compound; space group; theory; result
Ba₆ZrO₈; Fm3̄m; hybrid DFT (HSE06); theoretical band gap 4.00 eV
Cs₃PbF₅; Pm; hybrid DFT (HSE06); theoretical least direct gap 5.76 eV
KNaO; P4/nmm; DFT-PBE; volume 17.2 Å³ per atom
Na₂LiBe₃As₃; C2; r²SCAN+rVV10; "density 3.17 g/cm³; energy above competing phases 33 meV/atom; cohesive energy 3.26 eV/atom"